Crystal  Space group  Functional  Electronic permittivity by r2SCAN
spinel CdIn2Se4  Fd-3m  r²SCAN  8.00
tetragonal NaBiTi₂O₆ (NBT)  I4mm  r²SCAN  4.99
monoclinic F₃₂GeMg₃Zn₁₂  C2  r²SCAN  2.45
CuBeGaSeS2  Cc  r²SCAN  6.97
corundum-type Mg₄O₉Ta₂  -  r²SCAN  3.59
triclinic Cu₃HgNa₇P₄  P1  r²SCAN  8.54
monoclinic BiInK₂S₄  P2/c  r²SCAN  5.96
pyrochlore cadmium pyrotantalate  -  r²SCAN  5.14